- Rb2AgBiCl6 (rubidium silver bismuth chloride) (space group I4/m), (100) slab, thickness t = 7.3 Å: LDA ionisation energy 6.54 eV
- TaNbW4Mo2 (space group P-4m2): PBEsol enthalpy of formation -0.10 eV/atom
- PtSnS (space group Pca21), neutral xenon at an interstitial site, 24 atoms per supercell: r2SCAN computed widest gap in the density of states around E_F 0.296 eV, computed HOMO-LUMO gap 0.000 eV
- InGa3Se3S (space group R3m), cadmium on the gallium site (next to 1 Ga and 3 S), on 1 of 12 sublattice sites: HSE06+D3(BJ) (remark: doubtful: it includes the strain energy of another functional's geometry) substitution energy 1.20 eV
- CsAlSe2 (space group C2/c), (001) slab, thickness t = 22.2 Å: HSEsol (remark: doubtful: it includes the strain energy of another functional's geometry) surface formation energy 0.45 J/m^2
- TaSi2 (space group P3112), Zn substituting for Si, 1 in 18: r2SCAN cell length a 4.783 Å, unit-cell parameter c 6.583 Å, avg. dopant–NN distance (14 neighbors) 2.845 Å, relative change in volume per atom 0.577 %
- Ta4NbC5 (space group I4/m): v2-sregTM D(E) averaged from about 0.2 eV below to about 0.2 eV above E_F 0.322 states/eV per atom
- Ti12Al6C5N (space group P-31m): PET-OMat-S (machine-learned potential) speed of sound (shear waves, polycrystal) 5.228 km s⁻¹, θ_D from elastic constants 713.5 K